Formula & Space group & System & Theory & Largest magnetic moment on any atom after rigid separation by 2.2 Å [μ_B] & Maximum local magnetic moment at large rigid separation [μ_B] \\
\hline
Co & P63/mmc & cleavage through a sheet of P on Co sites in the (0001) plane, 4.78 P per nm² or 1 per 4 primitive cells of the plane, neutral cell, cut between atomic planes 1.98 Å apart & GGA-PBEsol & 1.76 & 1.76 \\